Calculated properties

* diamond (carbon), complex formed by a substitutional O atom and a substitutional Be atom, charge -1, spin 1/2, about Cs symmetry, nucleus: C with 4 C at 1.54 to 1.55 Å, 2.52 Å from the atom with the most spin, mean of 2 alike: r2SCAN on HSE06 geometries (remark: in a test radical the isotropic part was over 25% off the all-electron value) ¹³C isotropic hyperfine parameter a_iso 13.0 MHz, ¹³C anisotropic hyperfine parameter b (A∥ = a + 2b) 1.43 MHz
* 4H-silicon carbide, complex formed by a Si-on-C antisite defect and an Al-on-Si substitution, 4H polytype, charge 0, spin 1/2, on the quasi-cubic site of C and the quasi-cubic site of Si, about C3v symmetry, nucleus: C with 4 Si at 1.87 to 1.90 Å, 3.2 Å from the atom with the most spin, mean of 3 alike: HSE06 ¹³C isotropic hyperfine parameter a_iso 11.9 MHz, ¹³C anisotropic hyperfine parameter b (A∥ = a + 2b) 3.15 MHz, local spin population from Voronoi analysis 0.030 electrons, atomic s spin population ρs (PAW sphere) 0.002 electrons, integrated p spin density inside the atomic PAW sphere 0.016 electrons